First-principles data

Task: estimate the DFT (r2SCAN) result for Y2Mg2Zn15 in R-3m.
Answer: atomic volume 16.0 Å3/atom

Task: estimate the DFT (r2SCAN) result for Cs$_3$HO$_8$S$_2$ in C2/m.
Answer: shear modulus 10.5 GPa, Young's modulus 27.4 GPa, lateral contraction ratio ν 0.30, ρ 3.87 g/cc, bulk modulus B 22.4 GPa and universal anisotropy 1.6

Task: estimate the DFT (r2SCAN) result for H$_8$K$_2$MgN$_4$ in P2$_1$/c.
Answer: mean Bader effective charge Q$_B$ of K 0.83 e, mean Bader effective charge Q$_B$ of Mg 1.71 e, mean Bader effective charge Q$_B$ of N -1.45 e and mean Bader effective charge Q$_B$ of H 0.30 e

Q: What does DFT (r2SCAN) give for Ce2OS2 in Pnma?
A: The atomic volume is 22.6 Å3/atom.

Task: estimate the DFT (r2SCAN) result for F$_7$IPb$_4$ in Cmcm.
Answer: electron DOS effective mass 0.67 m0, N$_C$ (300 K) 1.4e+19 cm⁻³, CB1–CB2 separation 0.14 eV, effective mass (holes) 1.0 m0, density-of-states mass m$_d$* for holes 3.5 m0 and effective density of states at the valence band edge at 300 K 1.6e+20 cm⁻³

Task: estimate the DFT (r2SCAN) result for Ho$_2$S$_4$Sr in Pnma (remark: 4f levels left out).
Answer: band gap pressure coefficient -48.3 meV/GPa, calculated ∂E$_g$/∂(ln V) 3.15 eV, calculated volume deformation potential of the minimum direct band gap 3.15 eV and bulk modulus B 65.1 GPa

Q: What does DFT (r2SCAN) give for SrAg6In4 in P-6?
A: The small-sphere absorption in water over the 400–700 nm range is 21 μm²/μm³ and the small-sphere absorption in water over the 700–1350 nm range is 2.6 μm²/μm³.

Q: What does DFT (r2SCAN) give for CoRuSnZr in F$\bar{4}$3m?
A: The mean Bader effective charge Q$_B$ of Zr is 1.52 e, the mean Bader effective charge Q$_B$ of Co is -0.36 e, the mean Bader effective charge Q$_B$ of Ru is -1.25 e and the mean Bader effective charge Q$_B$ of Sn is 0.08 e.

Q: What does r²SCAN+rVV10 give for monohydrocalcite (CaCO$_3$·H$_2$O)?
A: The mean Bader effective charge Q$_B$ of Ca is 1.65 e, the mean Bader effective charge Q$_B$ of H is 0.64 e, the mean Bader effective charge Q$_B$ of C is 2.36 e and the mean Bader effective charge Q$_B$ of O is -1.32 e.

Q: What does DFT (r2SCAN) give for Pt$_2$IrRh$_4$Fe in P2/m?
A: The N(E$_F$) with SOC is 0.98 per eV per atom and the E$_{coh}$ with spin-orbit coupling is 5.37 eV atom⁻¹.

Task: estimate the DFT (r2SCAN) result for Co$_2$InIr$_2$Ti$_2$Zn in P$\bar{4}$m2.
Answer: resistivity × MFP, worst axis 18.4 ×10⁻¹⁶ Ω m²

Task: estimate the r²SCAN+U result for NaFe(AsO4)F in C2/c.
Answer: bulk modulus B 84 GPa

Task: estimate the r²SCAN+rVV10 result for defect chalcopyrite mercury indium selenide.
Answer: VB1–VB2 splitting 0.00 eV

Task: estimate the DFT (r2SCAN) result for Fe$_2$PrSi$_2$ in I4/mmm (remark: metallic, and in good metals electrons carry most of the heat).
Answer: bulk modulus divided by modulus of rigidity 1.71, longitudinal elastic wave velocity (v$_l$) 5.84 km s⁻¹, transverse acoustic velocity 3.35 km s⁻¹, average acoustic velocity 3.72 km s⁻¹, θ$_D$ 433 K and lower limit of lattice thermal conductivity 1.1 W/mK

Q: What does DFT (r2SCAN) give for MgRh6Ga5 in Immm?
A: The intensity reflection coefficient at 450 nm is 47 %, the intensity reflection coefficient at 550 nm is 47 %, the intensity reflection coefficient at 633 nm is 47 % and the intensity reflection coefficient at 650 nm is 47 %.

Task: estimate the DFT (r2SCAN) result for CeP$_5$ in P2$_1$/m.
Answer: stiffness coefficient c$_{11}$ 72.6 GPa, stiffness coefficient c$_{12}$ 26.0 GPa, stiffness coefficient c$_{13}$ 30.0 GPa, stiffness coefficient c$_{22}$ 156 GPa, stiffness coefficient c$_{23}$ 22.8 GPa and stiffness coefficient c$_{33}$ 124 GPa

Q: What does DFT (r2SCAN) give for CuPd$_3$Zr$_8$ in P4/mmm (remark: metallic, and in good metals electrons carry most of the heat)?
A: The bulk modulus divided by modulus of rigidity is 2.60, the longitudinal elastic wave velocity (v$_l$) is 4.94 km s⁻¹, the transverse acoustic velocity is 2.49 km s⁻¹, the average acoustic velocity is 2.80 km s⁻¹, the θ$_D$ is 307 K and the lower limit of lattice thermal conductivity is 0.75 W/mK.

Q: What does r²SCAN+rVV10 give for CsTiSe3 in P-1?
A: The E above hull is 10 meV per atom, the atomisation energy per atom is 4.07 eV atom⁻¹ and the ρ is 4.51 g/cc.

Q: What does DFT (r2SCAN) give for Au$_2$Hf$_3$ in I4/mmm?
A: The bulk modulus B is 133 GPa.

Q: What does DFT (r2SCAN) give for EuSnZn in Pnma?
A: The bulk modulus B is 51 GPa.

Q: What does DFT (r2SCAN) give for calcium orthosilicate (Ca$_2$SiO$_4$) in C2/c?
A: The b-axis electron effective mass is 0.44 m0, the electron m* at 15° relative to the a–b plane normal is 0.49 m0 and the m$_e$* at 15° from a is 0.56 m0.

Q: What does hybrid DFT (HSE06) give for Na2In2S3 in C2/m?
A: The calculated E$_g$ (direct) is 2.31 eV and the calculated band gap including spin-orbit coupling is 2.31 eV.

Q: What does r²SCAN+rVV10 give for C$_{16}$H$_{17}$NO$_3$ in P$\bar{1}$?
A: The atomic volume is 8.6 Å3/atom.

Task: estimate the DFT (r2SCAN) result for Ga$_4$NiPd$_2$Y in R$\bar{3}$m.
Answer: imaginary dielectric function ε$_2$ (interband only) at 0.5 eV 56, imaginary dielectric function ε$_2$ (interband only) at 0.75 eV 46, imaginary dielectric function ε$_2$ (interband only) at 1 eV 32, imaginary dielectric function ε$_2$ (interband only) at 1.25 eV 21, imaginary dielectric function ε$_2$ (interband only) at 1.5 eV 14 and imaginary dielectric function ε$_2$ (interband only) at 2 eV 13